Computed values

We ran DFT (PBEsol) on the (100) face of FeTeS in Pmn21 (thickness t = 9.0 Å) (remark: doubtful) and found that its mean distance to the nearest neighbour is 2.236 Å, its distance between the film's outermost nuclei is 7.594 Å and its shortest distance between two atoms is 2.072 Å.

When the (010) face of intermetallic CoNiCu in Imm2 (thickness t = 8.8 Å) is calculated with DFT (PBEsol), the mean distance to the nearest neighbour is 2.414 Å, the distance between the film's outermost nuclei is 7.118 Å and the shortest distance between two atoms is 2.392 Å.

When the (11-20) face of ordered Mg2Si0.5Ge0.5 in R-3m (thickness t = 6.7 Å) is calculated with DFT (PBEsol), the mean distance to the nearest neighbour is 2.713 Å, the distance between the film's outermost nuclei is 4.765 Å and the shortest distance between two atoms is 2.677 Å.

We ran DFT (PBEsol) on the (11-20) surface of GaAl4As3Sb2 in R3m (8.3 Å film) and found that its mean distance to the nearest neighbour is 2.507 Å, its distance between the film's outermost nuclei is 7.316 Å and its shortest distance between two atoms is 2.427 Å.

We ran DFT (PBEsol) on the (101) face of Bi2O2Se (bismuth oxyselenide) in I4/mmm (thickness t = 11.1 Å) and found that its mean distance to the nearest neighbour is 2.354 Å, its distance between the film's outermost nuclei is 9.613 Å and its shortest distance between two atoms is 2.158 Å.

We ran DFT (PBEsol) on the (110) surface of NbVO4 in I41md (7.0 Å film) and found that its mean distance to the nearest neighbour is 1.879 Å, its distance between the film's outermost nuclei is 6.671 Å and its shortest distance between two atoms is 1.820 Å.

When the (100) face of intermetallic CoPd in Pmmn (thickness t = 4.0 Å) is calculated with DFT (PBEsol), the mean distance to the nearest neighbour is 2.408 Å, the distance between the film's outermost nuclei is 2.670 Å and the shortest distance between two atoms is 2.254 Å.

We ran DFT (PBE) on the (010) face of tantalum vanadium oxide (TaVO5) in P21/m (thickness t = 7.5 Å) and found that its mean distance to the nearest neighbour is 1.765 Å, its distance between the film's outermost nuclei is 6.186 Å and its shortest distance between two atoms is 1.603 Å.